PBEsol run on Zn at the Σ13 (31-40)[0001] STGB in hcp Ru, one solute atom per 0.83 nm² (remark: the same calculation in r2SCAN missed its lab check) finished: segregation energy from a substitutional site in bulk Ru (negative if bound) (most stable site) = -0.83 eV